Relaxed structures from a DFT study of these cases:
- a layer of atomic O on the Si/Ti-terminated C54-TiSi2(131) surface; axes a < b < c, 9.5 O atoms/nm²
- subsurface interstitial O under the Si/Ti-terminated C54-TiSi2(131) surface; axes a < b < c
- inward diffusion of O at the Si/Ti-terminated C54-TiSi2(131) surface; axes a < b < c
- outward diffusion of O at the Si/Ti-terminated C54-TiSi2(131) surface; axes a < b < c
- the transition state for diffusion of O into the Si/Ti-terminated C54-TiSi2(131) surface; axes a < b < c

They can include metastable forms, forms that only their symmetry keeps from distorting, and reference structures, such as a clean host or a free molecule. Many lattices were held, and may come from another functional. Learned potentials proposed many of the starting structures, and made any amorphous part.

A slab (7 O, 40 Si and 20 Ti atoms), relaxed in rev-vdW-DF2 with the first 18 atoms held:
67
Lattice="8.3057 0 0 -4.139 8.8658 0 0 0 23.3" pbc="T T F"
Si -1.577 3.965 5.5
Si 1.216 3.954 5.54
Ti 3.972 3.96 5.52
Ti -2.25 8.393 5.52
Si 0.507 8.398 5.5
Si 3.299 8.387 5.54
Si 0.493 1.588 6.075
Si 3.285 1.577 6.115
Ti 6.042 1.582 6.095
Ti -0.18 6.015 6.095
Si 2.576 6.021 6.075
Si 5.368 6.01 6.115
Ti -0.194 3.316 7.821
Si 2.562 3.321 7.801
Si 5.355 3.31 7.841
Si -0.868 7.743 7.841
Ti 1.889 7.749 7.821
Si 4.646 7.754 7.801
Si 4.588 0.955 8.306
Si -1.614 5.391 8.326
Ti 1.859 0.937 8.385
Si 7.436 0.928 8.38
Si 1.199 5.368 8.376
Ti 3.954 5.371 8.369
Si 1.179 2.65 10.149
Ti 3.958 2.651 10.119
Si 6.726 2.673 10.084
Ti -2.27 7.117 10.115
Si 0.469 7.103 10.061
Si 3.303 7.067 10.129
Ti 6.009 0.301 10.648
Si 2.552 4.692 10.638
Si 0.438 0.3 10.722
Ti -0.205 4.733 10.711
Si 5.339 4.737 10.683
Si 3.271 0.285 10.751
Ti 1.899 6.406 12.337
Si 2.523 2.079 12.386
Si 5.298 2.126 12.419
Si -0.879 6.498 12.41
Si 4.656 6.518 12.393
Ti -0.205 2.05 12.499
O 2.055 8.384 12.527
Si -1.617 4.13 12.937
Si 1.17 4.109 13.046
Ti 3.905 4.165 13.056
Ti -2.298 8.593 13.055
Si 0.375 8.422 13.211
Si 3.462 8.529 13.658
Si 6.474 1.617 14.55
Si 0.4 6.032 14.621
Ti 3.865 1.433 14.687
Ti -2.213 5.836 14.698
Si 3.078 5.895 14.737
Si 1.038 1.437 14.819
Ti -0.346 3.609 15.298
Si 5.045 3.556 15.305
Si 2.349 3.618 15.365
O 4.366 6.522 15.729
Si -1.437 8.117 15.652
Ti 1.563 8.162 15.67
O -2.016 4.342 16.144
Si 4.33 8.207 16.166
O 4.038 0.082 16.256
O 3.748 3.049 16.318
O -2.521 8.271 16.962
O 2.916 8.3 16.977

A slab (7 O, 40 Si and 20 Ti atoms), relaxed in rev-vdW-DF2 with the first 18 atoms held:
67
Lattice="8.3057 0 0 -4.139 8.8658 0 0 0 23.3" pbc="T T F"
Si -1.577 3.965 5.5
Si 1.216 3.954 5.54
Ti 3.972 3.96 5.52
Ti -2.25 8.393 5.52
Si 0.507 8.398 5.5
Si 3.299 8.387 5.54
Si 0.493 1.588 6.075
Si 3.285 1.577 6.115
Ti 6.042 1.582 6.095
Ti -0.18 6.015 6.095
Si 2.576 6.021 6.075
Si 5.368 6.01 6.115
Ti -0.194 3.316 7.821
Si 2.562 3.321 7.801
Si 5.355 3.31 7.841
Si -0.868 7.743 7.841
Ti 1.889 7.749 7.821
Si 4.646 7.754 7.801
Si 4.605 0.957 8.311
Si -1.605 5.387 8.317
Ti 1.859 0.939 8.374
Si 7.429 0.927 8.383
Si 1.205 5.363 8.384
Ti 3.953 5.379 8.394
Si 1.169 2.642 10.138
Ti 3.957 2.674 10.103
Si 6.727 2.66 10.077
Ti -2.272 7.105 10.098
Si 0.477 7.091 10.068
Si 3.276 7.095 10.205
Si 0.43 0.274 10.715
Si 3.259 0.287 10.681
Ti 5.987 0.284 10.664
Ti -0.195 4.721 10.72
Si 2.543 4.723 10.656
Si 5.37 4.723 10.682
Si 2.544 2.09 12.327
Si 4.719 6.48 12.339
Si 5.344 2.013 12.385
Ti 1.858 6.449 12.406
Ti -0.229 1.969 12.479
Si -0.868 6.448 12.472
Si -1.596 4.083 12.926
Si 0.433 8.55 12.894
Ti 3.989 4.098 12.976
Ti -2.222 8.569 12.984
Si 1.21 4.075 13.089
Si 3.802 8.615 13.985
O 2.715 7.192 14.229
Si 6.433 1.525 14.526
Ti 3.853 1.414 14.634
Si 1.288 1.688 14.577
Si 0.277 5.908 14.63
Ti -2.232 5.762 14.731
Si 3.354 5.649 14.751
Ti -0.383 3.517 15.327
Si 4.996 3.463 15.337
Si -1.615 8.158 15.579
Ti 1.466 8.153 15.621
Si 2.21 3.759 15.667
O 4.39 6.358 15.941
O 6.249 4.225 16.161
O -0.197 8.855 16.169
Si 4.176 8.03 16.288
O 3.671 3.03 16.355
O -2.672 8.442 16.911
O 2.73 8.096 17.042

A slab (7 O, 40 Si and 20 Ti atoms), relaxed in rev-vdW-DF2 with the first 18 atoms held:
67
Lattice="8.3057 0 0 -4.139 8.8658 0 0 0 23.3" pbc="T T F"
Si -1.577 3.965 5.5
Si 1.216 3.954 5.54
Ti 3.972 3.96 5.52
Ti -2.25 8.393 5.52
Si 0.507 8.398 5.5
Si 3.299 8.387 5.54
Si 0.493 1.588 6.075
Si 3.285 1.577 6.115
Ti 6.042 1.582 6.095
Ti -0.18 6.015 6.095
Si 2.576 6.021 6.075
Si 5.368 6.01 6.115
Ti -0.194 3.316 7.821
Si 2.562 3.321 7.801
Si 5.355 3.31 7.841
Si -0.868 7.743 7.841
Ti 1.889 7.749 7.821
Si 4.646 7.754 7.801
Si 4.598 0.959 8.288
Si -1.609 5.393 8.328
Ti 1.851 0.941 8.357
Si 7.424 0.931 8.377
Si 1.2 5.365 8.391
Ti 3.952 5.378 8.396
Si 1.173 2.631 10.14
Ti 3.976 2.667 10.092
Si 6.721 2.69 10.061
Ti -2.271 7.099 10.131
Si 0.495 7.093 10.091
Si 3.278 7.079 10.211
Si 3.229 0.305 10.601
Ti 5.985 0.322 10.624
Si 2.551 4.683 10.643
Si 0.424 0.272 10.718
Ti -0.19 4.72 10.736
Si 5.355 4.732 10.714
Si 2.566 2.074 12.327
Si 5.39 2.052 12.396
Ti 1.865 6.334 12.424
Si 4.65 6.499 12.428
Ti -0.219 2 12.46
Si -0.842 6.463 12.494
Si 0.376 8.671 12.741
Si -1.585 4.089 12.971
Ti -2.26 8.575 13.005
Si 1.192 4.02 13.084
Ti 3.951 4.11 13.055
O 2.026 8.061 13.366
Si 3.662 8.611 13.796
Si 1.254 1.646 14.602
Si 6.531 1.632 14.628
Si 0.319 5.86 14.609
Ti 3.857 1.393 14.653
Ti -2.25 5.746 14.759
Si 3.094 5.693 14.847
Si 5.054 3.448 15.36
Ti -0.356 3.56 15.383
Ti 1.546 8.023 15.4
Si -1.69 8.18 15.541
Si 2.338 3.576 15.591
O 4.374 6.246 15.953
O -0.213 8.776 16.071
O 6.266 4.271 16.204
Si 4.011 7.883 16.172
O 3.769 2.933 16.394
O -2.882 8.506 16.747
O 2.612 8.043 16.991
